Ti5Pt4Au (P4/mmm)
functional: DFT (r2SCAN)
c$_{33}$: 329.7 GPa
c$_{44}$: 106.2 GPa
Poisson's ratio from the Hill-averaged bulk and shear moduli: 0.327
longitudinal wave velocity of the polycrystalline aggregate: 4.824 km s⁻¹
polycrystalline shear wave velocity: 2.444 km s⁻¹
Debye temperature derived from elastic moduli: 326.9 K

Ag2 Au2 Sn3 (#38)
functional: PET-OMat-S (machine-learned potential)
enthalpy of formation: 0.0 eV/atom

Au1 Ga4 In1 Se8 (#111)
functional: PET-OMAD-S (machine-learned potential)
c$_{44}$: 24.38 GPa
Poisson's ratio from the Hill-averaged bulk and shear moduli: 0.268
longitudinal wave velocity of the polycrystalline aggregate: 3.342 km s⁻¹
polycrystalline shear wave velocity: 1.881 km s⁻¹
Debye temperature derived from elastic moduli: 214.3 K

BeCd5S4Te2 (P3m1)
functional: DFT (PBEsol)
cell volume per atom: 26 Å^3/atom